{"formula": "Y2C3", "sg": "I-43d", "case": "-2% uniaxial strain along [110]", "xc": "PBEsol", "density of electronic states g(E) within roughly 0.4 eV on either side of the Fermi level [states/eV per atom]": 0.328, "strain energy per atom [meV atom⁻¹]": 2.037, "uniaxial stress (+ tensile, − compressive) [GPa]": -2.725}
{"formula": "La6Bi3PTe2", "sg": "C2/m", "xc": "r2SCAN+SOC", "density of electronic states g(E) within roughly 0.4 eV on either side of the Fermi level [states/eV per atom]": 0.379}
{"formula": "In3PtLaMg", "sg": "Pmma, No. 51", "case": "(001) plane strained biaxially by -4.5%, remaining dimensions unchanged", "xc": "PBEsol", "density of electronic states g(E) within roughly 0.4 eV on either side of the Fermi level [states/eV per atom]": 0.344, "strain energy per atom [meV atom⁻¹]": 63.96, "mean in-plane stress σ_∥ (positive = tensile) [GPa]": -11.25}
{"formula": "AlTiO3", "sg": "Pnma, No. 62", "case": "(001) in-plane biaxial strain of +1.5%", "xc": "WC", "density of electronic states g(E) within roughly 0.4 eV on either side of the Fermi level [states/eV per atom]": 0.437, "degree of spin polarisation around E_F [%]": 96.68, "largest local spin magnetic moment μ_spin [Bohr magnetons]": 0.817}
{"formula": "AlGa5N3As3", "sg": "P3m1, No. 156", "xc": "LDA", "density of electronic states g(E) within roughly 0.4 eV on either side of the Fermi level [states/eV per atom]": 0.116}
{"formula": "IrFeMg", "sg": "Imma, No. 74", "case": "magnetic ordering: 90° spiral", "xc": "PBEsol", "density of electronic states g(E) within roughly 0.4 eV on either side of the Fermi level [states/eV per atom]": 0.929, "largest local spin magnetic moment μ_spin [Bohr magnetons]": 2.123, "ΔE vs. the FM-start solution [meV per Fe atom]": 31.10}
{"formula": "Mg3Zr2Hf", "sg": "I4/mmm, No. 139", "case": "(110) in-plane biaxial strain of -3%", "xc": "r²SCAN", "density of electronic states g(E) within roughly 0.4 eV on either side of the Fermi level [states/eV per atom]": 0.670, "strain energy per atom [meV atom⁻¹]": 6.717, "mean in-plane stress σ_∥ (positive = tensile) [GPa]": -1.568}
{"formula": "Ga6Fe5Mn", "sg": "Immm, No. 71", "xc": "HSE06", "remark": "not the ground state", "density of electronic states g(E) within roughly 0.4 eV on either side of the Fermi level [states/eV per atom]": 0.224, "degree of spin polarisation around E_F [%]": -6.72, "largest local spin magnetic moment μ_spin [Bohr magnetons]": 3.617}
{"formula": "AlPd6Hf", "sg": "Cmmm, No. 65", "case": "P4/mmm ordering", "xc": "mBEEF", "density of electronic states g(E) within roughly 0.4 eV on either side of the Fermi level [states/eV per atom]": 0.463}
{"formula": "CrCu2SiSe4", "sg": "Pmn2_1, No. 31", "case": "(100) in-plane biaxial strain of +2.4%", "xc": "r²SCAN", "density of electronic states g(E) within roughly 0.4 eV on either side of the Fermi level [states/eV per atom]": 0.338, "degree of spin polarisation around E_F [%]": 95.08, "largest local spin magnetic moment μ_spin [Bohr magnetons]": 3.867, "strain energy per atom [meV atom⁻¹]": 6.806, "mean in-plane stress σ_∥ (positive = tensile) [GPa]": 1.923}
{"formula": "Sr2CaMgCu4As4", "sg": "C2/m", "case": "on the lattice of Sr2CaMgCu4P4", "xc": "HSE06", "density of electronic states g(E) within roughly 0.4 eV on either side of the Fermi level [states/eV per atom]": 0.068}
{"formula": "TiWS2Se2", "sg": "P-3m1", "xc": "r2SCAN+D3(BJ)", "density of electronic states g(E) within roughly 0.4 eV on either side of the Fermi level [states/eV per atom]": 0.247, "G_H [GPa]": 30.30, "isotropic Young's modulus in the Voigt–Reuss–Hill (VRH) scheme [GPa]": 76.05, "elastic constant C11 [GPa]": 182.8, "elastic constant C12 [GPa]": 54.85, "elastic constant C13 [GPa]": 9.05}